Computed values

OSr in P4/nmm by r2SCAN+rVV10 → calculated bandgap energy 4.1 eV; vs experiment: OSr (Fm-3m): band gap = 5.7 eV